{"compound": "a free-standing (001) film of 6 cation layers cut from polar orthorhombic (Pca21) ZrO2", "system": "polar axis c, at +3% biaxial strain, bare, faces named by its polarization as cut", "method": "r2SCAN+rVV10", "remark": "not checked against measurements", "in-plane stress along the cell's 5.21 Å edge (of the equally strained bulk crystal, positive if tensile) [GPa]": 11.94, "in-plane stress perpendicular to the cell's 5.21 Å edge (of the equally strained bulk crystal, positive if tensile) [GPa]": 10.05, "in-plane shear stress magnitude along the cell's 5.21 Å edge (of the equally strained bulk crystal) [GPa]": 0.01}
{"compound": "gas-phase dissociative electron attachment e⁻ + (SiMe2O)3 → C6H17O3Si3 (SMILES [CH2][Si]1(C)O[Si](C)(C)O[Si](C)(C)O1) + H⁻", "system": "parent molecule: hexamethylcyclotrisiloxane", "method": "B2GP-PLYP-D3(BJ)//ωB97X-D3(BJ)", "remark": "not checked against measurements", "thermochemical threshold energy at 0 K [eV]": 3.74}
{"compound": "t-HfO2:Mg (P42/nmc) with 3.12% Mg on the cation sublattice and 1.56% charge-compensating V_O on the O sublattice", "system": "Hf31MgO63 SQS supercell, one configuration, matched to the polar phase's (111) plane at +2% biaxial strain, own lowest-energy orientation", "method": "HSE06 on r2SCAN+rVV10 geometries", "remark": "not checked against measurements; the tetragonal cell is distorted, and is tetragonal only on average", "calculated band gap (counting any defect levels) [eV]": 5.74}
{"compound": "Ru substituting for one Ir atom at a depth of 0.3 Å in Al/Ir-terminated IrAl(110)", "method": "RPBE on rescaled rev-vdW-DF2 geometries", "remark": "the same calculation in rev-vdW-DF2 missed its lab check on pure metals", "substitution energy (Ru taken from solid Ru, Ir returned to solid Ir) [eV]": 0.72, "segregation energy (from the like site 4.4 Å deep, negative if this site is favored) [eV]": 0.57}
{"compound": "gaseous [B(vinyl)3]2", "method": "PBE0-D3(BJ)", "dipole moment [D]": 0.05, "HOMO energy [eV]": -7.43, "calculated HOMO-LUMO gap [eV]": 5.34, "zero-point energy [kJ/mol]": 697.6, "standard entropy at 298 K [J/(mol K)]": 585, "harmonic wavenumber of the strongest infrared band [cm-1]": 1458}
{"compound": "Y-substituted wurtzite Al0.75Sc0.25N (2.08% cation-site substitution)", "system": "stress-free, Al35Sc12YN48 SQS supercell, one configuration", "method": "r2SCAN+rVV10", "volume per cation site [Å³]": 22.70, "c/a ratio": 1.552, "mean internal parameter u": 0.3911}
{"compound": "oxidation of the Si-Si bond in the silicon cluster model SiH2(SiH3)-SiH3 by Br2 in aqueous solution", "system": "+3 explicit H2O, 1 M etchant, 1-step oxidation", "method": "ωB97M-V/C-PCM//B3LYP-D4", "remark": "this method missed its lab check; the change with temperature is unreliable; a lower path may exist", "log10 of the Eyring rate per bond in s⁻¹ (80 °C, 1 mol/L of etchant)": -1.5}
{"compound": "Zn at the Σ3 (112)[1-10] symmetric tilt grain boundary in fcc Cu", "system": "one solute atom per 0.63 nm²", "method": "PBEsol", "remark": "only its sign in r2SCAN was checked against measurements", "Rice-Wang change in the work of separation per solute atom (negative if embrittling) (solute at its most stable site on either fracture surface) [eV]": -0.24}
{"compound": "Si2H6* dissociation to SiH3SiH2* + H* on Cl/Mo(110) with 8.9 Cl atoms/nm²", "system": "supercell area of 1.12 nm²", "method": "harmonic transition-state theory on RPBE//rev-vdW-DF2", "remark": "the layer rearranges into a higher form than its reference, and a lower one may exist; the barrier may be far too high, as the top wasn't joined to the reactant; getting through the layer probably has a higher barrier; no saddle, as the path falls straight to the products", "log10 of the reaction probability per collision from the gas (300 °C, if the layer doesn't block it)": -19.8}
{"compound": "polar orthorhombic ZrO2 (space group 29) with a cation-site Ti fraction of 12.5%", "system": "(001) layer biaxially strained by -2%, one Zr28Ti4O64 quasirandom cell, no configurational averaging", "method": "r2SCAN+rVV10", "remark": "not checked against measurements", "mean static permittivity (at fixed strain)": 27.0, "static permittivity normal to the film (at fixed strain)": 30.3, "mean optical permittivity": 5.31, "static permittivity along the long axis a (at fixed strain)": 23.1, "static permittivity along b (at fixed strain)": 27.7, "static permittivity along the polar axis c (at fixed strain)": 30.3}
{"compound": "gaseous ReO⁻", "system": "anion of: rhenium monoxide", "method": "ωB97M-V//ωB97X-D3(BJ)", "ground-state spin multiplicity": 5}
{"compound": "Ta(CH3CH(CH2)CH3)Cl4* + H* → TaCl4* + CH3CH(CH3)CH3* on the Al-terminated Al3Ta(110) surface", "method": "harmonic transition-state theory on RPBE//rev-vdW-DF2", "remark": "a lower minimum lies just before the saddle", "log10 of the forward rate constant in s⁻¹ (200 °C, per site at unit coverages)": 9.0, "log10 of the forward rate constant in s⁻¹ (300 °C, per site at unit coverages)": 9.6, "log10 of the forward rate constant in s⁻¹ (400 °C, per site at unit coverages)": 10.1}
{"compound": "a-In-Ga-O (In:Ga = 1:5) containing an H_i defect", "system": "number of atoms: 180, sample index: 3", "method": "r2SCAN", "remark": "a learned potential made the glass; not checked against measurements; the RPA puts such levels lower in energy", "transition level below conduction band (+1/-1, between each charge's most stable site, counting only the hydride at -1) [eV]": -1.05, "transition level below conduction band (+1/-1, between each charge's most stable site) [eV]": -0.88}
{"compound": "clean TiN(100)", "system": "reaction [C5H7O2]* + Zr(NMe2)4 → NMe2* + [C5H7O2]Zr(NMe2)3* (Zr(NMe2)4 = tetrakis(dimethylamido)zirconium) at a full inhibitor layer of acetylacetone (enol) (bound by Hacac → C5H7O2* + ½ H2; 3.4 per nm²), less one molecule per cell,, 1.78 nm² periodic slab, gas held at 10 Pa", "method": "transition-state theory on r2SCAN+rVV10", "remark": "not checked against measurements; with estimated vibrations", "Arrhenius activation energy of the reaction from the adsorbed state (250 °C) [eV]": 1.16, "log10 of the prefactor of the reaction from the adsorbed state in s⁻¹ (250 °C)": 7.4, "log10 of the rate constant of the reaction from the adsorbed state in s⁻¹ (250 °C)": -3.7, "log10 of the forward rate per site in s⁻¹, ignoring the reverse reaction (250 °C)": -12.1}
{"compound": "gas-phase dissociative ionization e⁻ + Me2S → SMe + CH3⁺ + 2 e⁻", "system": "parent molecule: dimethyl sulfide", "method": "ωB97M-V//ωB97X-D3(BJ)", "remark": "not checked against measurements", "thermochemical threshold energy at 0 K [eV]": 12.85}
{"compound": "gas-phase reaction e + Sn(OH) → Sn⁺ + OH + 2e", "method": "r2SCAN-D4//ωB97X-D3(BJ)", "remark": "not checked against measurements", "thermochemical threshold energy at 0 K [eV]": 10.97}
{"compound": "zinc-blende Ge0.5Si0.5", "space_group": "F-43m", "system": "Pt_Si, modeled as ordered, uncharged defects at 1E20/cm³", "method": "r2SCAN + T-matrix and Boltzmann transport", "remark": "this method missed its lab check; may not be converged in the phonon mesh; rough, as its electronic state depends on the k-points; the real, disordered material conducts heat much less well; rough, as an atom is too loosely held to be harmonic", "lattice thermal conductivity at 300 K (free paths limited by boundaries to 20 nm) [W/(m K)]": 6.71, "lattice thermal conductivity at 300 K (free paths limited by boundaries to 100 nm) [W/(m K)]": 11.7, "lattice thermal conductivity at 300 K (free paths limited by boundaries to 1000 nm) [W/(m K)]": 15.1}
{"compound": "α-cristobalite SiO2(101) with a single-silanol density of 4.9 nm⁻²", "system": "reaction O-SiH2(NEt2)* + NH2 → O-SiH(NEt2)* + NH3 (hydrogen abstraction by a radical; following O-H* + SiH2(NEt2)2 → O-SiH2(NEt2)* + HNEt2; the grafted Si is bonded to one O of the surface), cell area 1.63 nm²", "method": "transition-state theory on HSE06-D3(BJ)//r2SCAN+rVV10", "remark": "not checked against measurements; depends by tenths of an eV on whether the radical is hydrogen-bonded; depends on whether the radical takes a hydrogen bond", "log10 of the rate of crossing the barrier in s⁻¹ (from the gas at 1 Torr, per free site, 200 °C)": 4.6, "log10 of the rate of crossing the barrier in s⁻¹ (from the gas at 1 Torr, per free site, 300 °C)": 4.2, "log10 of the rate of crossing the barrier in s⁻¹ (from the gas at 1 Torr, per free site, 400 °C)": 3.9, "log10 of the rate constant of crossing the barrier in s⁻¹ (from the adsorbed state, 100 °C)": 11.0, "log10 of the rate constant of crossing the barrier in s⁻¹ (from the adsorbed state, 200 °C)": 11.2, "log10 of the rate constant of crossing the barrier in s⁻¹ (from the adsorbed state, 300 °C)": 11.3}
{"compound": "H3PO4 + GeH2(OH)(GeH3) reaction yielding H2O + P(O)(OH)2(OGeH2GeH3) in water", "system": "1 M undissociated species in pure water, implicit solvent only", "method": "PBE0-D3(BJ)/SMD//B3LYP-D4", "remark": "checked against only a few measurements", "Gibbs energy of reaction at 25 °C [kJ/mol]": -14.7}
{"compound": "the reaction Ru(PhEt)* → Ru(cyclo[C(CHCH3)CHCHCHCHCH])* + H* on Ru(0001)", "system": "PhEt: ethylbenzene", "method": "harmonic transition-state theory on RPBE//rev-vdW-DF2", "log10 of the forward rate constant in s⁻¹ (200 °C)": 2.2, "log10 of the forward rate constant in s⁻¹ (300 °C)": 4.0, "log10 of the forward rate constant in s⁻¹ (400 °C)": 5.3, "log10 of the backward rate constant in s⁻¹ (300 °C, per site at unit coverages)": 7.1}
{"compound": "Al DB with three N back bonds near the Si3N4/Al0.25Ga0.75N interfaces on the polar faces", "system": "0.7 Å into the Al0.25Ga0.75N from interface 1, the metal face, (0001), of Al0.25Ga0.75N against Si3N4, total charge 0, reaction: Al-H + H′2 → Al-H′ + HH′", "method": "HSE06", "remark": "one path at one site in one model; not checked against measurements", "energy of the initial state relative to the neutral passivated site alone and H2 in the gas [eV]": 0.84, "energy of the final state relative to the neutral passivated site alone and H2 in the gas [eV]": 0.84}
{"compound": "ε-Cu3Sn", "space_group": "Pmmn", "system": "(010) top surface, current in that plane and perpendicular to [100], single crystal with fully diffuse surfaces, with the a axis shorter than b", "method": "r2SCAN + a Boltzmann size-effect model", "remark": "not checked against measurements; its bulk resistivity comes from a calculation that missed its lab check", "thin-film resistivity at 295 K (5 nm thick) [μΩ cm]": 18.8, "thin-film resistivity at 295 K (10 nm thick) [μΩ cm]": 13.0, "thin-film resistivity at 295 K (20 nm thick) [μΩ cm]": 9.80}
{"compound": "2-atom Pt nanocluster on adsorbate-free beta-Mo2N(001)", "system": "unreacted with the surface", "method": "RPBE", "remark": "the same calculation in r2SCAN+rVV10 missed its lab check; rests on an intact structure that is metastable against reacting with the surface; the flat form may be barely stable, or a saddle", "energy of the heaped or upright form less the flat-lying form [eV]": 0.69}
{"compound": "gaseous P(OMe)2", "system": "name: dimethoxophosphorus", "method": "ωB97M-V//ωB97X-D3(BJ)", "change in the cation's energy on relaxing from the neutral's geometry [eV]": -1.13, "change in the anion's energy on relaxing from the neutral's geometry [eV]": -0.28}
{"compound": "second transition state in the aqueous cleavage of the Si-N bond of Si(NH2)3-NH2 (a cluster model of silicon nitride) by HF with H3PO4", "system": "3 further explicit waters, etchant at 1 mol/L, its parts already together, associative path; at this point: H transfer", "method": "B3LYP-D4/C-PCM", "Si-N distance (bond to the leaving group) [Å]": 1.972, "magnitude of the imaginary frequency [cm-1]": 981}
{"compound": "carbon", "space_group": "Fd-3m", "system": "Ge_C–B_C pair, charge +1, C3v symmetry, atom: the defect's B, with 3 C and 1 Ge as neighbours", "method": "r2SCAN", "on-site force constant (stiffest axis, with all other atoms held) [eV/Å²]": 43.2, "on-site force constant (middle axis, with all other atoms held) [eV/Å²]": 42.6, "on-site force constant (softest axis, with all other atoms held) [eV/Å²]": 27.8}
{"compound": "Si(100)-(2×1):Cl with Cl–Si–Si–Cl dimers", "system": "surface Cl atom (bonded to Ga of the adsorbate; 3.0 Å above the adsorbate-free surface's top heavy atom) beside reacted GaEt3 (split into C4H10ClGa (with Cl from the slab, with no bond to the surface) and C2H5 (on Si)), surface concentration Γ = 0.85 nm⁻²", "method": "r2SCAN+rVV10", "remark": "other products may be lower", "bond length Cl-Ga (to the adsorbate) [Å]": 2.18}
{"compound": "bulk SiGe (F-43m) in which 3.7% of the silicon sites are occupied by bismuth (impurity density 8.7×10²⁰ cm⁻³)", "system": "chemically ordered alloy, periodic neutral impurities, r2SCAN lattice of the undoped host, spin-orbit coupling neglected", "method": "TASK on r2SCAN geometries", "remark": "the same calculation in HSE06 missed its lab check", "optical effective mass (undoped host with as many electrons in rigid bands) [m_e]": 0.362, "unscreened plasma energy (undoped host with as many electrons in rigid bands) [eV]": 1.82}
{"compound": "the gas-phase dissociative ionization e⁻ + Sn(NMe2) → Sn + NMe2⁺ + 2 e⁻", "method": "CCSD(T)//ωB97X-D3(BJ)", "remark": "not checked against measurements; an atom's spin-orbit lowering may be too small; a ground state's spin is unsure; the ion is taken intact, though it has a lower isomer", "thermochemical threshold energy at 0 K [eV]": 11.52}
{"compound": "gas-phase reaction HfEt4 + NH3 → HfEt3(NH2) + C2H6", "method": "transition-state theory on CCSD(T)//PBE0-D3(BJ)", "remark": "not checked against measurements; the barrier from the reactants' complex may be much higher", "log10 of the rate per molecule in s⁻¹ under 100 Pa of the co-reactant (200 °C)": -1.1, "log10 of the rate per molecule in s⁻¹ under 100 Pa of the co-reactant (300 °C)": -0.6, "log10 of the rate per molecule in s⁻¹ under 100 Pa of the co-reactant (400 °C)": -0.1}
{"compound": "gaseous SFCl", "system": "name: chlorofluorosulfur", "method": "ωB97X-D3(BJ)", "harmonic wavenumber (mode 1 of 3 in ascending order) [cm-1]": 283, "harmonic wavenumber (mode 2 of 3 in ascending order) [cm-1]": 574, "harmonic wavenumber (mode 3 of 3 in ascending order) [cm-1]": 822}
{"compound": "alpha-aluminium oxide", "space_group": "R-3c", "system": "V_O–C_O pair, charge-state-specific ground-state geometry", "method": "DD-r2SCAN", "remark": "not checked against measurements", "lowest principal value of the elastic dipole (positive if it expands the crystal) (charge 0) [eV]": 1.9, "middle principal value of the elastic dipole (positive if it expands the crystal) (charge 0) [eV]": 19.0, "highest principal value of the elastic dipole (positive if it expands the crystal) (charge 0) [eV]": 20.0}